r2SCAN+rVV10 gives the band of the O-H stretch of hydrogen-bonded OH bonded to Si (the lower in wavenumber of 2 such; one mode per cell) at the reacting site after the step O-SiMe3* + SiH(NMe2)3 → O-SiH(NMe2)2* + SiMe3(NMe2) (earlier: SiMe3(NMe2) binds at O-H and loses NMe2 as HNMe2) on α-cristobalite SiO2(101) with 4.9 single silanols per nm² (1.6 nm² cell) (remark: the product may have lower forms) an avg. bond length (stretching bonds) of 1.014 angstrom, a Cartesian spring constant between the bonded atoms along the internuclear axis of 28.0 eV/Å² and a H···N hydrogen-bond length of 1.67 angstrom.